{"formula": "Cs3NaSe", "sg": "#221", "xc": "PBE", "crystallographic density Dx [g/cm^3]": 2.34, "cohesive energy [eV per atom]": 1.75}
{"formula": "MgSe2", "sg": "#58", "xc": "r2SCAN+rVV10", "crystallographic density Dx [g/cm^3]": 4.40, "formation energy ΔEcp relative to the most competing phases [meV/atom]": 44, "cohesive energy [eV per atom]": 3.37}
{"formula": "Sr2MgIF5", "sg": "#12", "xc": "r2SCAN", "total magnetic moment per atom [μB per atom]": 0.0}
{"formula": "CuZnBS3", "sg": "C2221", "xc": "HSE06", "ΔHf [eV per atom]": -0.6}
{"formula": "312 MAX phase Ti3SnC2", "xc": "r2SCAN", "atomic volume [Å^3/atom]": 13}
{"formula": "beta-silver(I) molybdate", "case": "gap: HSE06, wavelength: 589, thickness: 500", "xc": "an independent-particle absorption spectrum (r2SCAN+rVV10, shifted to HSE06's gap)", "theoretical absorption onset offset E_onset − Eg [eV]": 0.47, "spread in the absorption edge across light polarizations [eV]": 0.00, "abs. coeff. (589 nm) [per μm]": 0.00, "theoretical maximum solar cell efficiency for a film 500 nm thick [%]": 0.0, "Vd": 19.9}
{"formula": "V3BrCl5", "sg": "#8", "xc": "r2SCAN", "theoretical lowest direct bandgap [eV]": 2.18}
{"formula": "Li2FeSi5O12", "sg": "#5", "xc": "r2SCAN", "atomic volume [Å^3/atom]": 10}
{"formula": "LiSrAlSb2", "sg": "P2/m", "xc": "PBE", "ΔHf [eV per atom]": -0.7}
{"formula": "Cs4Pt2O", "sg": "#12", "xc": "HSE06", "theoretical band gap Eg [eV]": 1.9}
{"formula": "MnSiTeO6", "sg": "#163", "xc": "r2SCAN+U+rVV10", "ΔHf [eV per atom]": -2.0}
{"formula": "ordered InSb0.25As0.75", "sg": "#121", "xc": "r2SCAN", "ΔHf [eV per atom]": -0.3}